Crystal; System; Functional; Remark; Lower bound on log10 of the TiN(100):SiO2 uptake-rate ratio at 150 °C; Lower bound on log10 of the TiN(100):SiO2 uptake-rate ratio at 250 °C; Lower bound on log10 of the TiN(100):SiO2 uptake-rate ratio at 350 °C; log10 of the TiN(100)/SiO2 uptake rate ratio, upper limit, at 150 °C; log10 of the TiN(100)/SiO2 uptake rate ratio, upper limit, at 250 °C; log10 of the TiN(100)/SiO2 uptake rate ratio, upper limit, at 350 °C
bare TiN(100) versus amorphous SiO2 with 4.1 OH per nm²; "initial uptake of Mo(C6H6)2 after the inhibitor butanethiol (100 Pa; a layer with a one-molecule gap in each cell wherever it stays), precursor at 10 Pa"; transition-state theory on optB88-vdW//r2SCAN+rVV10 (no better than guessing on published processes); "r2SCAN+rVV10 missed its lab check on sticking probabilities; first steps on ideal surfaces, not a film's selectivity; one patch of a glass that a learned potential made; the limits are for a further step that takes 1 s or no time; the slab has a lower form; this approach missed its lab check on selectivity; uptake on SiO2 may be too low; uptake on TiN(100) is rough"; -38.1; -31.2; -26.2; -34.7; -25.5; -19.1